Calculated properties

Within PBE0-D3(BJ), the gas-phase reaction ZnCl(hmds) → ZnCl + hmds (hmds: bis(trimethylsilyl)amido) (remark: not checked against measurements) is found to have a bond dissociation enthalpy at 298 K of 367.2 kJ/mol and a reaction entropy at 298 K and 1 bar of 186 J/(mol K).